First-principles data

Within AM05, the (100) surface of anatase-type ZrO2 (I41/amd) (10.1 Å film) (remark: doubtful: it includes the strain energy of another functional's geometry) is found to have an E_surf of 1.0 J m⁻². Experiment gives ZrO2 (amorphous) a mean surface energy of 0.7 J/m² (surface enthalpy, derived from experimental data).

The (111) surface of Cu2O (Pn-3m) (4.9 Å film) was studied in MACE-MPA-0+D3(BJ) (machine-learned potential), where its E_surf equals 1.1 J m⁻².

monoclinic Ti₂Mo₃(100) surface (C2/m, #12) (6.3 Å film) was studied in EAM (force field), where its E_surf equals 1.7 J m⁻².

monoclinic Cu₂InAlO₄(010) surface (C2/m, #12) (7.6 Å film) was studied in MACE-MPA-0+D3(BJ) (machine-learned potential), where its E_surf equals 1.1 J m⁻².

The (001) surface of MgTa2O6 (P42/mnm) (18.5 Å film) was studied in LDA (remark: doubtful: it includes the strain energy of another functional's geometry), where its E_surf equals 2.5 J m⁻².

Within GGA-PBEsol, columbium(001) surface (6.6 Å film) (remark: doubtful: it includes the strain energy of another functional's geometry) is found to have an E_surf of 2.8 J m⁻². Experiment gives Nb (Im-3m) a mean surface energy of 2.21 J/m² (at melting point, in vacuum, zero creep).

Within GGA-PBE, wurtzite zinc monoselenide(11-20) surface (P6₃mc, #186) (8.1 Å film) is found to have an E_surf of 0.3 J m⁻². Experimentally, ZnSe (F-43m) has a surface energy of 0.6 J/m² ((110) face, fracture energy, fracture experiments).

Within LDA, WC-type niobium(III) nitride(11-20) surface (7.4 Å film) (remark: doubtful: it includes the strain energy of another functional's geometry) is found to have an E_surf of 3.3 J m⁻².

orthorhombic PdNiSi₂(010) surface (Pmc2₁, #26) (11.7 Å film) was studied in GGA-PBE (remark: doubtful: it includes the strain energy of another functional's geometry), where its E_surf equals 1.7 J m⁻².

rhombohedral In₂Al₃P₃As₂(11-20) surface (R3m, #160) (8.1 Å film) was studied in PET-MAD-S 1.6 (machine-learned potential), where its E_surf equals 0.8 J m⁻².

Within r²SCAN, the (001) surface of rock-salt PbSe (Fm-3m) (15.3 Å film) (remark: doubtful: it includes the strain energy of another functional's geometry) is found to have an E_surf of 0.3 J m⁻².

Within rigid-ion Morse (force field), orthorhombic magnesium metasilicate(001) surface (Pnma, #62) (9.7 Å film) is found to have an E_surf of 1.9 J m⁻².

Within GGA-PBE, InGaO₃ II(10-10) surface (5.8 Å film) (remark: doubtful: it includes the strain energy of another functional's geometry) is found to have an E_surf of 0.8 J m⁻².

Within LDA, the (101) surface of ZrGeSb (P4/nmm) (6.9 Å film) is found to have an E_surf of 1.4 J m⁻².

tetragonal CrZrN₂(110) surface (P4/mmm, #123) (6.6 Å film) was studied in GGA-PBEsol, where its E_surf equals 1.3 J m⁻².

Within LDA, the (010) surface of Ca2SnO4 (Pbam) (9.7 Å film) is found to have an E_surf of 1.6 J m⁻².

tetragonal Li₃Cl₂I(110) surface (I4/mmm, #139) (5.5 Å film) was studied in r²SCAN, where its E_surf equals 0.1 J m⁻².

Within PW91, the (100) surface of HfO2 (P42/nmc) (9.0 Å film) (remark: doubtful: it includes the strain energy of another functional's geometry) is found to have an E_surf of 1.5 J m⁻².

rhombohedral ordered CdS₀.₆Se₀.₄(11-20) surface (R3m, #160) (6.3 Å film) was studied in SevenNet-l3i5 (machine-learned potential), where its E_surf equals 0.3 J m⁻².

matlockite-type barium hydride chloride(100) surface (11.1 Å film) was studied in PBE+D3 (remark: doubtful: it includes the strain energy of another functional's geometry), where its E_surf equals 0.6 J m⁻².

orthorhombic ordered PtGe₀.₅Si₀.₅(100) surface (Pmn2₁, #31) (5.4 Å film) was studied in PET-OMat-S (machine-learned potential), where its E_surf equals 1.2 J m⁻².

monoclinic Zn₂Al₃(001) surface (C2/m, #12) (6.0 Å film) was studied in SevenNet-0 (machine-learned potential), where its E_surf equals 0.5 J m⁻².

The (100) surface of MoSiO4 (Cmmm) (12.7 Å film) was studied in LDA (remark: doubtful: it includes the strain energy of another functional's geometry), where its E_surf equals 1.5 J m⁻².

monoclinic ordered TiGe₀.₅Si₁.₅(100) surface (C2, #5) (8.4 Å film) was studied in BLYP (remark: doubtful: it includes the strain energy of another functional's geometry), where its E_surf equals 1.1 J m⁻².